First-principles data

According to PET-OMAD-S (machine-learned potential), V_W^0 in trigonal WMoN2 [P3m1, trigonal] (36-atom supercell at +1% equibiaxial strain parallel to (0001), pure elements as reservoirs) has an E_f of -1.46 eV.

At the MACE-MPA-0 (machine-learned potential) level, monoclinic SnGeSi2O8 [C2, monoclinic] shows an isotropic shear modulus μ (Hill approximation) of 24.59 GPa, a polycrystalline Young's modulus (Hill) of 50.40 GPa, a maximum zone-centre vibrational frequency of the computational cell of 1042 1/cm, a ν_VRH of 0.025, a polycrystalline longitudinal sound velocity of 4.034 km s⁻¹ and a shear sound speed (polycrystalline) of 2.816 km s⁻¹.

At the r2SCAN level, V_In^0 (3-fold site) in rhombohedral In2NAs [R3m, rhombohedral] (biaxially strained by -2% in the (0001) plane (ordered-cell indices), supercell of 28 atoms) shows a D(E) averaged from about 0.4 eV below to about 0.4 eV above E_F of 0.230 states/eV per atom.

According to r²SCAN+rVV10, the (111) surface of alpha-Sn [Fd-3m] (15.1 Å film, hydrogen-capped) has an IP of 4.64 eV.

At the PBEsol level, a (110) slab of L10 IrV (5.8 Å slab) shows a D(E) averaged from about 0.2 eV below to about 0.2 eV above E_F of 1.244 states/eV per atom.

According to PBEsol+D3(BJ), a (001) slab of rutile GeO2 [P4_2/mnm, tetragonal] (5.8 Å slab) has an IP of 8.13 eV.

At the PBE level, a (010) slab of marcasite-type FeSe2 (8.7 Å slab) (remark: doubtful) shows a mean nearest-neighbour distance of 2.314 Å, a geometric slab thickness excluding atomic radii of 7.428 Å and a minimum atomic pair distance r_min of 2.249 Å.

According to PBE, cubic FeMo3 [Fm-3m, cubic] has a net spin moment of 0.52 μ_B/atom.